{"formula": "Lu2Sc6SbAs7", "sg": "Imm2", "case": "+2% uniaxial strain along [010]", "xc": "SG4", "cell volume per atom [A^3/atom]": 21}